Simulation summary

O6Sr2TiZr (Fm-3m) by r²SCAN -> mean Bader basin volume (Sr) 16.5 Å³, mean Bader basin volume (Zr) 9.6 Å³, mean Bader basin volume (Ti) 6.6 Å³, mean Bader basin volume (O) 13.5 Å³
Cu4Sb2Sr (R-3m) by r²SCAN -> mean Bader basin volume (Sr) 20.0 Å³, mean Bader basin volume (Cu) 13.9 Å³, mean Bader basin volume (Sb) 30.1 Å³
La5GeSe4 (I4/m) by r2SCAN+rVV10 -> mean Bader basin volume (La) 23.6 Å³, mean Bader basin volume (Ge) 36.1 Å³, mean Bader basin volume (Se) 33.2 Å³
CeNb2O7Rb2 (Cmcm) by r2SCAN+U -> mean Bader basin volume (Rb) 24.5 Å³, mean Bader basin volume (Ce) 17.3 Å³, mean Bader basin volume (Nb) 9.5 Å³, mean Bader basin volume (O) 13.7 Å³
SrCaZn (I4mm) by r²SCAN -> mean Bader basin volume (Sr) 27.1 Å³, mean Bader basin volume (Ca) 24.5 Å³, mean Bader basin volume (Zn) 49.4 Å³
AsAt3Ba6Te2 (C2/m) by r2SCAN+rVV10 -> mean Bader basin volume (Ba) 31.1 Å³, mean Bader basin volume (As) 48.4 Å³, mean Bader basin volume (Te) 54.7 Å³, mean Bader basin volume (At) 58.3 Å³
Sr2MnO3S (P4/nmm) by r²SCAN -> mean Bader basin volume (Sr) 16.0 Å³, mean Bader basin volume (Mn) 7.4 Å³, mean Bader basin volume (O) 13.1 Å³, mean Bader basin volume (S) 26.2 Å³
AuBi6Pt (R-3) by r2SCAN+rVV10 -> mean Bader basin volume (Pt) 24.3 Å³, mean Bader basin volume (Au) 26.0 Å³, mean Bader basin volume (Bi) 29.1 Å³
Y2RuRh (P4/mmm) by r²SCAN -> mean Bader basin volume (Y) 14.4 Å³, mean Bader basin volume (Ru) 25.1 Å³, mean Bader basin volume (Rh) 24.8 Å³
Al3Gd2Ge4 (Cmce) by r²SCAN -> mean Bader basin volume (Gd) 18.0 Å³, mean Bader basin volume (Al) 9.6 Å³, mean Bader basin volume (Ge) 27.5 Å³
CaF6Mn2 (P4_2/mnm) by r2SCAN+U -> mean Bader basin volume (Ca) 11.7 Å³, mean Bader basin volume (Mn) 10.3 Å³, mean Bader basin volume (F) 15.7 Å³
Al4CoPt3Y2 (P-4m2) by r²SCAN -> mean Bader basin volume (Y) 15.5 Å³, mean Bader basin volume (Co) 19.5 Å³, mean Bader basin volume (Pt) 33.4 Å³, mean Bader basin volume (Al) 7.1 Å³
IrRu3V (P2_1/m) by r²SCAN -> mean Bader basin volume (V) 9.4 Å³, mean Bader basin volume (Ru) 14.2 Å³, mean Bader basin volume (Ir) 16.0 Å³
PbO (lead monoxide) (Aem2) by r2SCAN+rVV10 -> mean Bader basin volume (Pb) 24.0 Å³, mean Bader basin volume (O) 13.4 Å³
Mo2RuSi (Immm) by r²SCAN -> mean Bader basin volume (Mo) 13.7 Å³, mean Bader basin volume (Ru) 16.1 Å³, mean Bader basin volume (Si) 12.7 Å³
SrYFe2O6 (Pmn21) by r2SCAN+U -> mean Bader basin volume (Sr) 14.7 Å³, mean Bader basin volume (Y) 12.4 Å³, mean Bader basin volume (Fe) 7.1 Å³, mean Bader basin volume (O) 12.1 Å³
Ag2CdF6 (P-1) by r²SCAN -> mean Bader basin volume (Ag) 15.1 Å³, mean Bader basin volume (Cd) 14.0 Å³, mean Bader basin volume (F) 12.9 Å³
KN3O4 (KDN) (P2_1/c) by r²SCAN -> mean Bader basin volume (K) 19.5 Å³, mean Bader basin volume (N) 8.5 Å³, mean Bader basin volume (O) 15.5 Å³
AuPtY (Cmcm) by r²SCAN -> mean Bader basin volume (Y) 14.3 Å³, mean Bader basin volume (Pt) 24.2 Å³, mean Bader basin volume (Au) 23.8 Å³
C12H10AgN3O5 (C2) by r2SCAN+rVV10 -> mean Bader basin volume (Ag) 21.1 Å³, mean Bader basin volume (C) 9.4 Å³, mean Bader basin volume (O) 16.8 Å³, mean Bader basin volume (N) 10.0 Å³, mean Bader basin volume (H) 5.8 Å³
Mo6S8Sm (R-3) by r²SCAN -> mean Bader basin volume (Sm) 18.4 Å³, mean Bader basin volume (Mo) 13.2 Å³, mean Bader basin volume (S) 22.3 Å³
Y2RuAuAl4 (Amm2) by r²SCAN -> mean Bader basin volume (Y) 16.0 Å³, mean Bader basin volume (Ru) 34.5 Å³, mean Bader basin volume (Au) 34.2 Å³, mean Bader basin volume (Al) 13.5 Å³
C12H20AuN3Se (P-1) by r2SCAN+rVV10 -> mean Bader basin volume (N) 15.4 Å³, mean Bader basin volume (H) 6.5 Å³, mean Bader basin volume (Au) 30.4 Å³, mean Bader basin volume (C) 9.2 Å³, mean Bader basin volume (Se) 30.8 Å³
Ag2KO6Se2 (P-1) by r²SCAN -> mean Bader basin volume (K) 18.7 Å³, mean Bader basin volume (Ag) 18.3 Å³, mean Bader basin volume (Se) 16.0 Å³, mean Bader basin volume (O) 14.7 Å³